Calculated properties

bilayer of GaSe-type Ga2SSe (S-Ga-Ga-Se from the bottom) on GaSe midway between AbbA BaaB and AbbA CbbC stacking, site order bottom to top, uppercase = anion, coherently strained layers | rev-vdW-DF2 (remark: not checked against measurements; sensitive to the choice of valence shells) | energy relative to AbbA BaaB stacking: 12.45 meV per unit cell | interlayer spacing between the facing atomic planes: 3.285 Å
bilayer of GaSe-type In2SeTe (Te-In-In-Se from the bottom) on GaSe-type In2SeTe (Se-In-In-Te from the bottom) in AbbA AccA stacking, site letters run upward through the stack, cations lowercase and anions uppercase | optB86b-vdW (remark: not checked against measurements; sensitive to the choice of valence shells) | energy relative to AbbA BaaB stacking: 100.55 meV per unit cell | interlayer spacing between the facing atomic planes: 4.082 Å